Simulation summary

hexagonal Co6MoNb [P-6m2], -2.25% uniaxial strain along [0001] by LDA (VWN) (remark: doubtful) -> magnetization M 0.00 μB/atom
trigonal CN2Nb6 [P-31m], P-31m order with 67% unlike pairs by PBEsol -> mean atomic volume 13.4 Å³ per atom
MoSi3C4 [P3m1] by PET-OMat-S (machine-learned potential) (remark: without LO-TO splitting) -> ω_max(Γ) 828 cm⁻¹
orthorhombic MoO6W [Pmm2], +1.5% uniaxial strain along [001] by HSE06@PBE -> calculated band gap 1.84 eV
rhombohedral BiLi2NbO6 [R-3] by PBE -> directional harmonic mean hole mass ⟨1/m_h*⟩⁻¹ 2.252 m_e, G_VRH 74.21 GPa, VRH-averaged elastic modulus E 184.2 GPa, C11 217.2 GPa, C12 53.06 GPa
monoclinic InN3ScY [C2/m], +0.75% shear strain between [010] and [001] by r2SCAN -> mean distance to the closest neighbouring atom 2.287 Å, minimum first-shell coordination distance d_min of Sc 2.249 Å, maximum distance from Sc to its first-shell neighbors 2.373 Å
orthorhombic O4VW [Cmmm] by LDA -> magnetization M 0.27 μB/atom
tetragonal Ba2O6SnTi [P4/mmm] by r2SCAN -> mean atomic volume 13.5 Å³ per atom